First-principles data

wurtzite ZnO with Cd on 25% of the cation sites (stress-free, one quasi-random Zn36Cd12O48 cell, single domain) was studied in GGA-PBEsol (remark: not checked against measurements; the gap is narrow, which makes responses unsure), where its stiffness tensor element c$_{11}$ equals 180 GPa, its stiffness tensor element c$_{12}$ equals 116 GPa, its stiffness tensor element c$_{13}$ equals 105 GPa, its stiffness tensor element c$_{33}$ equals 182 GPa and its stiffness tensor element c$_{44}$ equals 30 GPa.